Simulation summary

Compound; Space group; System; Method; Remark; Calculated E_g [eV]
InScLa2O6; P21/c; (010)-oriented surface, d_slab = 5.7 Å; r2SCAN+D3(BJ)-ATM; doubtful; 3.5
β-Co2As2O7; C2/m; (110) surface, 5.0 Å film; HLE16; -; 0.5